Simulation summary

DFT (r2SCAN) gives C10H8MnN14 (No. 2) a T_MF of 130 K, a T_CW of -108 K, a total magnon bandwidth W_mag of 8.1 meV and a maximum magnon velocity of 4.6 km/s.
DFT (r2SCAN) predicts that the Mo-Pt-Sn compound MoPt9Sn2 (No. 123) has a T_MF of 300 K and a T_CW of 300 K.
DFT (r2SCAN) predicts that As3MnS6Tl (No. 159) has a T_MF of 186 K, a T_CW of -190 K, a total magnon bandwidth W_mag of 19 meV and a maximum magnon velocity of 9.6 km/s.
DFT (r2SCAN) gives Mg4MnO5 (C2/m) a T_MF of 127 K, a T_CW of -129 K, a total magnon bandwidth W_mag of 14 meV and a maximum magnon velocity of 6.1 km/s.
DFT (r2SCAN) predicts that lanthanum magnesium iron oxide (LaMgFe2O6) (No. 1) has a T_MF of 642 K.
DFT (r2SCAN) predicts that lanthanum iron indium sulfide (La3FeInS7) (No. 173) has a T_MF of 198 K, a T_CW of -201 K, a total magnon bandwidth W_mag of 26 meV, a maximum magnon velocity of 13 km/s and a slowest spin-wave velocity v_sw of 0.56 km/s.
DFT (r2SCAN) predicts that barium manganese rhodium oxide (BaMnRhO6) (No. 149) has a T_MF of 702 K, a T_CW of -772 K and a total magnon bandwidth W_mag of 154 meV.
DFT (r2SCAN) gives potassium iron platinum oxide (KFePt3O8) (No. 8) a T_MF of 191 K, a T_CW of -211 K, a total magnon bandwidth W_mag of 19 meV and a maximum magnon velocity of 8.9 km/s.
r2SCAN+U predicts that BrCaEuP (No. 160) has a T_MF of 11 K, a T_CW of 11 K and a total magnon bandwidth W_mag of 1.2 meV.